DFT results

Compound  Space group  Method  Remark  Energy of mixing from BaZrAl4Ge4 and BaZrAl4Si4 in the P2/m structure [meV/atom]
monoclinic Al4ZrBaSiGe3  Pm  RPBE  doubtful: it includes the strain energy of another functional's geometry  4.009